Simulation summary

Cu2P2S7 (C2/m) / MACE-MPA-0 (machine-learned potential) (remark: doubtful: it relaxed to a cell whose proportions differ from the given one's by over 8%; without LO-TO splitting) / top optical phonon: 427 cm-1
Hg2La (P6/mmm) / DFT-r2SCAN (remark: without LO-TO splitting) / top optical phonon: 117 cm-1
BiCuO3 (R-3c) / SevenNet-0 (machine-learned potential) (remark: without LO-TO splitting) / top optical phonon: 452 cm-1
Ge3SSe2 (Immm) / DFT-PBE (remark: without LO-TO splitting) / top optical phonon: 177 cm-1
ordered MgSe0.75Te0.25 (P3m1) / DFT-PBEsol (remark: without LO-TO splitting) / top optical phonon: 316 cm-1
VPbS3 (P6_3/mmc) / MACE-MPA-0 (machine-learned potential) (remark: without LO-TO splitting) / top optical phonon: 345 cm-1
KLaRu2Se6 (P4/mmm) / MACE-MPA-0 (machine-learned potential) (remark: without LO-TO splitting) / top optical phonon: 301 cm-1
CSi5 (P-3m1) / PET-OMAD-S (machine-learned potential) (remark: without LO-TO splitting) / top optical phonon: 723 cm-1